Simulation summary

[GFN1-xTB (tight binding)] ordered InP0.75Sb0.25 (Pmm2, no. 25), fixed In4As3Sb cell: minimum optical phonon frequency ω_min at the Γ point (imaginary modes negative) = 22.30 cm-1